r2SCAN+rVV10 run on Mg8SbTe6I (Pmn21) finished: volume = 33.9 Å³ per atom
r2SCAN+rVV10 run on Mg12SbTe10I (P-42m) finished: volume = 33.7 Å³ per atom